Calculated properties

According to r2SCAN meta-GGA, Ga$_{16}$Os$_6$Lu$_6$Si (space group No. 225) has a decomposition energy ΔE$_d$ (compound minus competing phases) of 52 meV/atom and a D(E$_F$) of 0.41 per eV per atom.
According to r2SCAN meta-GGA, AlRh$_2$Nd$_2$ (space group No. 15) has a cell volume per atom of 21 A^3/atom.